monoclinic HfO2 (space group P2_1/c), Mn substituting for Hf (MnHf), charge +1, spin 2, about C1 symmetry, nucleus: Mn with 6 O at 1.84 to 2.07 Å, part of the defect and with the most spin; r²SCAN on HSE06 geometries (remark: the ground state is unsure); Voronoi spin population of the atom: 2.892 electrons
quartz (SiO2) (space group P3_221), interstitial Pt (Pt_i), charge +1, spin 1/2, about C2 symmetry, nucleus: Pt with 2 O at 2.05 Å, part of the defect and with the most spin; DD-PBE0 on HSE06 geometries; Voronoi spin population of the atom: 0.814 electrons
diamond cubic Si (space group Fd-3m), interstitial Os (Os_i), charge +1, spin 1/2, about D2d symmetry, nucleus: Si with 4 Si at 2.35 to 2.36 Å, 4.5 Å from the atom with the most spin, mean of 8 alike; hybrid DFT (HSE06) (remark: sensitive to the k-mesh); Voronoi spin population of the atom: 0.003 electrons; atomic p spin population ρp (PAW sphere): 0.001 electrons
4H-SiC (space group P6_3mc), Ge-vacancy pair (GeSi–VC), 4H polytype, charge +1, spin 1/2, on the hexagonal site of Si and the quasi-cubic site of C, about Cs symmetry, nucleus: Si with 3 C at 1.84 to 1.89 Å, 3.27 Å from the atom with the most spin; r²SCAN on HSE06 geometries; Voronoi spin population of the atom: 0.125 electrons